Computed values

Ag2BeSiS4 (I-4) was studied in r²SCAN, where its Debye average elastic wave velocity (v_m) equals 2.66 km s⁻¹, its maximum speed of sound in any direction equals 5.43 km s⁻¹, its min. single-crystal sound speed (all directions) equals 1.98 km s⁻¹, its longitudinal acoustic impedance of the polycrystalline aggregate equals 20.9 MRayl and its Cahill minimum thermal conductivity κ_min at room temperature equals 0.70 W/m-K.
silver(III) oxide (No. 43) was studied in r²SCAN, where its Debye average elastic wave velocity (v_m) equals 2.56 km s⁻¹, its maximum speed of sound in any direction equals 5.37 km s⁻¹, its min. single-crystal sound speed (all directions) equals 1.75 km s⁻¹, its longitudinal acoustic impedance of the polycrystalline aggregate equals 32.0 MRayl and its Cahill minimum thermal conductivity κ_min at room temperature equals 0.87 W/m-K.
EuY2O4 (Fd-3m) was studied in r²SCAN, where its Debye average elastic wave velocity (v_m) equals 3.18 km s⁻¹, its maximum speed of sound in any direction equals 5.84 km s⁻¹, its min. single-crystal sound speed (all directions) equals 2.47 km s⁻¹, its longitudinal acoustic impedance of the polycrystalline aggregate equals 32.0 MRayl and its Cahill minimum thermal conductivity κ_min at room temperature equals 0.87 W/m-K.
tetragonal magnesium fluoride was studied in r²SCAN, where its Debye average elastic wave velocity (v_m) equals 4.56 km s⁻¹, its maximum speed of sound in any direction equals 8.34 km s⁻¹, its min. single-crystal sound speed (all directions) equals 2.75 km s⁻¹, its longitudinal acoustic impedance of the polycrystalline aggregate equals 23.8 MRayl and its Cahill minimum thermal conductivity κ_min at room temperature equals 1.39 W/m-K.
Ca2Sb2O7 (Imma) was studied in r²SCAN+U, where its Debye average elastic wave velocity (v_m) equals 4.78 km s⁻¹, its maximum speed of sound in any direction equals 7.84 km s⁻¹, its min. single-crystal sound speed (all directions) equals 4.02 km s⁻¹, its longitudinal acoustic impedance of the polycrystalline aggregate equals 38.4 MRayl and its Cahill minimum thermal conductivity κ_min at room temperature equals 1.29 W/m-K.
Within r²SCAN, Ruddlesden–Popper Ti3Sr4O10 is found to have a Debye average elastic wave velocity (v_m) of 4.90 km s⁻¹, a maximum speed of sound in any direction of 7.79 km s⁻¹, a min. single-crystal sound speed (all directions) of 4.21 km s⁻¹, a longitudinal acoustic impedance of the polycrystalline aggregate of 38.6 MRayl and a Cahill minimum thermal conductivity κ_min at room temperature of 1.32 W/m-K.
Sn2ZnCaAs4 (No. 82) was studied in r²SCAN+rVV10, where its Debye average elastic wave velocity (v_m) equals 1.94 km s⁻¹, its maximum speed of sound in any direction equals 4.04 km s⁻¹, its min. single-crystal sound speed (all directions) equals 1.45 km s⁻¹, its longitudinal acoustic impedance of the polycrystalline aggregate equals 18.5 MRayl and its Cahill minimum thermal conductivity κ_min at room temperature equals 0.42 W/m-K.
chalcopyrite ZnGeP2 (I-42d) was studied in r²SCAN, where its Debye average elastic wave velocity (v_m) equals 4.00 km s⁻¹, its maximum speed of sound in any direction equals 6.55 km s⁻¹, its min. single-crystal sound speed (all directions) equals 3.02 km s⁻¹, its longitudinal acoustic impedance of the polycrystalline aggregate equals 25.7 MRayl and its Cahill minimum thermal conductivity κ_min at room temperature equals 0.90 W/m-K.
Within r²SCAN+U, MnLi2GeO4 (No. 31) is found to have a Debye average elastic wave velocity (v_m) of 3.64 km s⁻¹, a maximum speed of sound in any direction of 6.99 km s⁻¹, a min. single-crystal sound speed (all directions) of 2.97 km s⁻¹, a longitudinal acoustic impedance of the polycrystalline aggregate of 23.4 MRayl and a Cahill minimum thermal conductivity κ_min at room temperature of 1.18 W/m-K.
Within r²SCAN+U, A-site-ordered perovskite Cr4Cu3LaO12 is found to have a Debye average elastic wave velocity (v_m) of 4.96 km s⁻¹, a maximum speed of sound in any direction of 8.10 km s⁻¹, a min. single-crystal sound speed (all directions) of 4.31 km s⁻¹, a longitudinal acoustic impedance of the polycrystalline aggregate of 48.8 MRayl and a Cahill minimum thermal conductivity κ_min at room temperature of 1.51 W/m-K.
Within r²SCAN, GaScO3 (No. 12) is found to have a Debye average elastic wave velocity (v_m) of 4.34 km s⁻¹, a maximum speed of sound in any direction of 8.45 km s⁻¹, a min. single-crystal sound speed (all directions) of 3.14 km s⁻¹, a longitudinal acoustic impedance of the polycrystalline aggregate of 34.2 MRayl and a Cahill minimum thermal conductivity κ_min at room temperature of 1.29 W/m-K.
ordered Ga0.5Al0.5N (No. 156) was studied in r²SCAN, where its Debye average elastic wave velocity (v_m) equals 5.63 km s⁻¹, its maximum speed of sound in any direction equals 9.22 km s⁻¹, its min. single-crystal sound speed (all directions) equals 4.73 km s⁻¹, its longitudinal acoustic impedance of the polycrystalline aggregate equals 41.8 MRayl and its Cahill minimum thermal conductivity κ_min at room temperature equals 1.52 W/m-K.
zinc-blende beryllium selenide was studied in r²SCAN, where its Debye average elastic wave velocity (v_m) equals 4.02 km s⁻¹, its maximum speed of sound in any direction equals 6.40 km s⁻¹, its min. single-crystal sound speed (all directions) equals 3.12 km s⁻¹, its longitudinal acoustic impedance of the polycrystalline aggregate equals 25.7 MRayl and its Cahill minimum thermal conductivity κ_min at room temperature equals 0.97 W/m-K.
Cu3Ba2O5 (No. 65) was studied in r²SCAN+U, where its Debye average elastic wave velocity (v_m) equals 3.11 km s⁻¹, its maximum speed of sound in any direction equals 6.54 km s⁻¹, its min. single-crystal sound speed (all directions) equals 1.85 km s⁻¹, its longitudinal acoustic impedance of the polycrystalline aggregate equals 32.1 MRayl and its Cahill minimum thermal conductivity κ_min at room temperature equals 0.90 W/m-K.
Sr2CoS3O9 (No. 2) was studied in r²SCAN+U, where its Debye average elastic wave velocity (v_m) equals 2.75 km s⁻¹, its maximum speed of sound in any direction equals 5.60 km s⁻¹, its min. single-crystal sound speed (all directions) equals 2.01 km s⁻¹, its longitudinal acoustic impedance of the polycrystalline aggregate equals 17.0 MRayl and its Cahill minimum thermal conductivity κ_min at room temperature equals 0.83 W/m-K.
CuTmO2 (No. 166) was studied in r²SCAN, where its Debye average elastic wave velocity (v_m) equals 2.51 km s⁻¹, its maximum speed of sound in any direction equals 6.50 km s⁻¹, its min. single-crystal sound speed (all directions) equals 1.45 km s⁻¹, its longitudinal acoustic impedance of the polycrystalline aggregate equals 38.1 MRayl and its Cahill minimum thermal conductivity κ_min at room temperature equals 0.82 W/m-K.